Computed values

C11H12O5S (P-1) was studied in r²SCAN+rVV10, where its electron DOS effective mass equals 3.3 m_0, its effective density of states for electrons at T = 300 K equals 1.5e+20 per cm³, its spacing of the two lowest CBs equals 0.16 eV, its effective hole mass equals 37 m_0, its density of states effective mass of holes equals 12 m_0 and its effective valence band density of states (300 K) equals 1.1e+21 per cm³.
CrPd2Si3 (Pmc2_1) was studied in r²SCAN, where its principal EFG component V_zz at the Cr site equals -2.90 ×10²¹ V/m², its EFG asymmetry (Cr) equals 0.31, its Cr quadrupolar coupling constant C_Q (absolute value) equals 10.5 MHz and its max. NQR freq. (Cr) equals 5.34 MHz.